HSE06 at r2SCAN's lattice predicts that a complex of Zr on the Al site and N on the O site in alpha-aluminum(III) oxide [No. 167] (charge state -1, C1 symmetry) has a mean separation of the defect's nitrogen atom from 2 neighbouring aluminum atoms of 1.834 Å.